Computed values

formula & system & functional & remark & atomic s spin population ρ_s in the PAW sphere [electrons] & p-projected spin density integrated over the atomic PAW sphere [electrons] & local d spin magnetization in the PAW sphere [electrons] \\
\hline
amorphous-phase InGaZnO₄ & Zn atom (neighbours O at 1.86, 1.97 and 2.12 Å; H at 1.78 Å; nearest metal In at 3.02 Å; 1.78 Å from the defect) at an O vacancy holding one H (charge 0; as H on metal; the missing O was bonded to 1 In, 1 Ga and 2 Zn; nearest metals Ga at 2.0 Å, Zn at 2.2 Å, In at 2.3 Å, Zn at 2.4 Å and In at 3.5 Å) & HSE06 on r²SCAN geometries & a learned potential made the glass; it may ionize in a larger cell; this form is never the stable one in HSE06 & 0.003 & 0.006 & 0.002 \\